B12U (space group #225), (001) facet, film thickness 11.1 Å / r2SCAN+rVV10 / work function φ 5.10 eV; vs experiment: B12U (Fm-3m): work function 2.96 eV (298 K)